First-principles data

| crystal | symmetry | case | method | remark | highest optical phonon frequency at Γ [cm⁻¹] |
|---|---|---|---|---|---|
| CuNiY₂C | P4/mmm, No. 123 | - | DFT (PBEsol) | without LO-TO splitting | 825 |
| B₃N₂P | C222, No. 21 | - | PET-MAD-S 1.6 (machine-learned potential) | without LO-TO splitting | 1121 |
| SrLaAu2P2 | P-3m1 | -3.6% uniaxial strain along [11-20], other dimensions held | PET-OMAD-S (machine-learned potential) | without LO-TO splitting | 294 |
| Mg2CdHgS3Se | Pm | - | DFT (PBEsol) | without LO-TO splitting | 344 |